DFT results

crystal, space group, case, theory, remark, result
trigonal MgZn2O3, No. 156, "neutral Zn interstitial, +0.75% equibiaxial strain in (0001) ∥ cubic {111}, supercell size: 24 atoms, pure elemental reservoirs", LDA, doubtful: it includes the strain energy of another functional's geometry, formation energy 2.85 eV
PtSn4-type IrSn4, -, -, PBE, -, lattice constant a 6.436 Å; lattice constant b 11.70 Å; lattice constant c 6.348 Å; density 9.269 g/cm³; mean distance to the nearest neighbour 2.782 Å; shortest distance between two atoms 2.782 Å
monoclinic TiGeO4, No. 14, "(001) slab, 4.9 Å thick", rigid-ion Morse (force field), -, surface energy 1.82 J/m²
trigonal Li3LaCSe, No. 156, "(11-20) slab, 10.1 Å thick", AM05, -, ionization energy 2.58 eV
hexagonal Ni2AsBi, No. 187, -, PET-OMat-S (machine-learned potential), -, bulk modulus 106 GPa
rhombohedral CdZnSSe, No. 160, "(11-20) slab, 4.1 Å thick", PBE, -, electron affinity 3.72 eV
trigonal Cd3S2Se, No. 156, "(11-20) slab, 4.3 Å thick", HSE06, -, electron affinity 3.54 eV
TaW3, Cmmm, -, PET-OMat-S (machine-learned potential), -, lowest optical phonon at the zone centre (negative if imaginary) 92.27 cm⁻¹
orthorhombic Si2CGe, No. 31, -, GFN1-xTB (tight binding), -, shear modulus (Hill average) 57.74 GPa; Young's modulus (Hill average) 145.9 GPa
rhombohedral SnSi4C5, No. 160, -, PBE, -, calculated widest gap near the Fermi level 1.183 eV; calculated gap between filled and empty levels 1.183 eV
orthorhombic SiGe, No. 51, "(100) slab, H-terminated 3.9 Å slab", PBE, -, electron affinity 2.84 eV
W2Mo2Te5Se3, Cm, -, r2SCAN, doubtful: it includes the strain energy of another functional's geometry, formation energy -0.34 eV per atom